Calculated properties

GaLuO3 in R-3; PBE; theoretical density 8.248 g/cm³; nearest-neighbor distance averaged over all atoms 2.022 Å; cell length a 5.343 Å; c-axis length 14.30 Å; avg. NN distance at the Lu site (6 neighbors) 2.227 Å; vs expt.: GaLuO3 (phase not stated): density = 8.8 g/cm³
Ta2NbPO2 in Pm; PBEsol; theoretical density 10.80 g/cm³; nearest-neighbor distance averaged over all atoms 2.187 Å; cell length a 5.041 Å; b-axis length 3.127 Å; c-axis length 5.574 Å; conventional unit cell angle β 115.0 °
lithium ferrophosphate (LiFePO4) in I-4, magnetic moments reversed on every other (101) plane; PBEsol; theoretical density 3.139 g/cm³; nearest-neighbor distance averaged over all atoms 1.675 Å; vs expt.: LiFePO4 (triphylite, Pnma): density = 3.6 g/cm³
VIn3O6 in R3; PBEsol; theoretical density 6.838 g/cm³; nearest-neighbor distance averaged over all atoms 2.041 Å; cell length a 5.403 Å; c-axis length 14.16 Å; avg. NN distance at the V site (6 neighbors) 2.011 Å
ScB2P3 in Cmcm; rev-vdW-DF2; theoretical density 2.937 g/cm³; nearest-neighbor distance averaged over all atoms 2.004 Å; cell length a 3.278 Å; b-axis length 20.73 Å; c-axis length 5.308 Å; avg. NN distance at the Sc site (3 neighbors) 2.579 Å
silicon disulfide (SiS2) in P42/nmc; PBE+D3(BJ); theoretical density 2.489 g/cm³; nearest-neighbor distance averaged over all atoms 2.154 Å; cell length a 3.352 Å; c-axis length 10.95 Å; avg. NN distance at the Si site (4 neighbors) 2.154 Å; vs expt.: SiS2 (orthorhombic, Ibam): density = 2.02 g/cm³
cubic perovskite BaNbO3, -2% (001) biaxial strain; PBEsol; theoretical density 7.002 g/cm³; nearest-neighbor distance averaged over all atoms 2.178 Å; shortest Nb–neighbor distance in the first coordination shell 1.999 Å; largest Nb–ligand distance in the first coordination shell 2.065 Å; strain perpendicular to the (001) plane 1.237 %
Mo3Ga in Cmmm; r2SCAN; theoretical density 9.570 g/cm³; nearest-neighbor distance averaged over all atoms 2.686 Å; cell length a 3.195 Å; b-axis length 4.476 Å; c-axis length 8.677 Å; avg. NN distance at the Mo site (14 neighbors) 2.905 Å
Ti2Ni2GeSi3 in Pm; PBEsol; theoretical density 5.661 g/cm³; nearest-neighbor distance averaged over all atoms 2.400 Å; cell length a 5.890 Å; b-axis length 2.836 Å; c-axis length 6.498 Å; conventional unit cell angle β 91.32 °
cubic KCdF3 in Pm-3m; PBE; theoretical density 3.886 g/cm³; nearest-neighbor distance averaged over all atoms 2.418 Å; cell length a 4.467 Å; avg. NN distance at the Cd site (6 neighbors) 2.233 Å
GdB12 in Fm-3m, +2% uniaxial strain along [110]; PBEsol; theoretical density 4.500 g/cm³; nearest-neighbor distance averaged over all atoms 1.808 Å; shortest B–neighbor distance in the first coordination shell 1.707 Å; largest B–ligand distance in the first coordination shell 1.809 Å; strain averaged over the two transverse directions -0.267 %; vs expt.: unstrained GdB12 (cubic, Fm-3m): density = 4.475 g/cm³ (theoretical density)
Hf3V2CN4 in R3m; PBE; theoretical density 10.84 g/cm³; nearest-neighbor distance averaged over all atoms 2.183 Å; cell length a 3.174 Å; c-axis length 37.18 Å; avg. NN distance at the V site (6 neighbors) 2.154 Å
SrPbBi4O8 in Amm2; PBE; theoretical density 8.656 g/cm³; nearest-neighbor distance averaged over all atoms 2.339 Å; cell length a 11.78 Å; b-axis length 3.517 Å; c-axis length 11.65 Å; avg. NN distance at the Bi site (6 neighbors) 2.435 Å
Cd2ReC2 in Imm2; PBEsol; theoretical density 7.918 g/cm³; nearest-neighbor distance averaged over all atoms 2.136 Å; cell length a 2.911 Å; b-axis length 8.533 Å; c-axis length 7.345 Å; avg. NN distance at the Re site (4 neighbors) 2.035 Å
nickel (Ni); PBEsol (remark: doubtful); theoretical density 9.384 g/cm³; vs expt.: density = 8.9 g/cm³ (fibre)
PdPt3 in Pm-3m; PBEsol; theoretical density 19.30 g/cm³; nearest-neighbor distance averaged over all atoms 2.760 Å; cell length a 3.904 Å; avg. NN distance at the Pt site (12 neighbors) 2.760 Å